{"compound": "Al7BN8", "space_group": "Cm, #8", "system": "Pb on the Al site (Pb_Al), chemically ordered alloy, 4b site, 4 N neighbors, mean bond length 1.90 Å", "method": "r²SCAN", "distance from the Pb atom to its nearest neighbour, N (charge +1) [Å]": 2.07, "displacement of the Pb atom from the lattice site (charge +1) [Å]": 0.04, "distance from the Pb atom to its nearest neighbour, N (charge 0) [Å]": 2.15, "displacement of the Pb atom from the lattice site (charge 0) [Å]": 0.13, "distance from the Pb atom to its nearest neighbour, N (charge -1) [Å]": 2.19, "displacement of the Pb atom from the lattice site (charge -1) [Å]": 0.13}